DFT results

An iridium substitutional on zirconium (8-fold site) in Mn5Si3-type Zr5Si3 (1 in 20) was studied in hybrid DFT (HSE06), where its density of states within about 0.4 eV of the Fermi level equals 0.398 states/eV per atom.